DFT results

Ir2RhCu in Pmm2, on the lattice of Ir2RhPt | PBEsol | intrinsic resistivity at 300 K 16.3 μΩ·cm
iridium monoboride in Pnma | PBEsol | intrinsic resistivity at 300 K 11.5 μΩ·cm
NiCu₂Zn in P4/mmm | r²SCAN | intrinsic resistivity at 300 K 4.0 μΩ·cm
MoTaAlC in P6₃mc | PBEsol | intrinsic resistivity at 300 K 18.1 μΩ·cm
SrAl2H2 in P-3m1, on the lattice of SrGa2H2 | PBEsol | intrinsic resistivity at 300 K 18.2 μΩ·cm
ZrTiZn2Si4 in P4mm, on the lattice of ZrTiCu2Si4 | PBEsol | intrinsic resistivity at 300 K 39.6 μΩ·cm
TiTaN₂ in Pmmn, on the lattice of TiMoN2 | r²SCAN | intrinsic resistivity at 300 K 25.9 μΩ·cm
Sr₂PtZn in R3m | PBEsol | intrinsic resistivity at 300 K 17.3 μΩ·cm
Hf₂GaC in R3̄m, on the lattice of Ti2GaC | PBEsol | intrinsic resistivity at 300 K 13.1 μΩ·cm
fcc iridium in Fm3̄m, -0.8% biaxial strain in the (111) plane | PBEsol | intrinsic resistivity at 300 K 4.1 μΩ·cm; vs experiment: unstrained Ir (Fm-3m): resistivity = 5.3 μΩ cm (293 K)
TaVGe₂Si₂ in Amm2 | PBEsol | intrinsic resistivity at 300 K 11.6 μΩ·cm
ordered Mo₀.₁₂₅W₀.₈₇₅ in P4/mmm | r²SCAN | intrinsic resistivity at 300 K 5.7 μΩ·cm
Ta3RhPt2 in P4/mmm | r²SCAN | intrinsic resistivity at 300 K 17.0 μΩ·cm
BaAgZn₂ in R3m | r²SCAN | intrinsic resistivity at 300 K 33.2 μΩ·cm
MgTi2Zr in P4mm | PBEsol | intrinsic resistivity at 300 K 58.7 μΩ·cm
ZrNbGaC in P6₃mc | PBEsol | intrinsic resistivity at 300 K 23.7 μΩ·cm
MoNi₂ in C2/c | PBEsol | intrinsic resistivity at 300 K 27.4 μΩ·cm
Y₄AgZn in P4/mmm | PBEsol | intrinsic resistivity at 300 K 118.5 μΩ·cm
MgLaCu2 in R-3m | PBEsol | intrinsic resistivity at 300 K 23.9 μΩ·cm
Pt₃Au₅ in R3̄m | r²SCAN | intrinsic resistivity at 300 K 4.7 μΩ·cm
NbAu₂ in Cmcm | PBEsol | intrinsic resistivity at 300 K 46.0 μΩ·cm
Y₂Pt₃Cu in R3̄m | PBEsol | intrinsic resistivity at 300 K 25.9 μΩ·cm
LuZn in Pm3̄m, on the lattice of ZrZn | r²SCAN | intrinsic resistivity at 300 K 24.7 μΩ·cm
V2CuCS2 in P3m1 | PBEsol (remark: doubtful) | intrinsic resistivity at 300 K 107.5 μΩ·cm